Simulation summary

[HISS] CdAs2 (Pna21), (110) surface, 9.9 Å film: electron affinity = 3.32 eV